Simulation summary

1. LiSrGaP2 (space group I-4m2), +2% uniaxial strain along [110], other dimensions held: r2SCAN+D3(BJ) calculated electronic band gap 1.0 eV
2. Lu2Ge2O5 (space group P-3m1, trigonal): PBEsol0 calculated electronic band gap 2.1 eV
3. cubic SZO (space group Pm-3m, cubic), at 2.5 gigapascals: LAK calculated electronic band gap 4.0 eV
4. ordered AlSe0.5S0.5, 2D sheet: PBE0@PBE calculated electronic band gap 3.5 eV
5. SnGeS2TeSe, sheet, +3% uniaxial strain in its plane, at right angles to a shortest lattice vector: DFT-PBE calculated electronic band gap 0.0 eV
6. WSeTe (space group P-6m2, hexagonal): HSE06@PBE calculated electronic band gap 1.1 eV
7. LiCuS2 (space group Pnnm), -4.5% biaxial strain in the (010) plane, other dimensions held: DFT-HSE06 calculated electronic band gap 0.9 eV
8. HfTi2Si2 (space group I4/mmm, tetragonal), (110) in-plane biaxial strain of +2.4%, no out-of-plane cell relaxation: DFT-PBEsol calculated electronic band gap 0.0 eV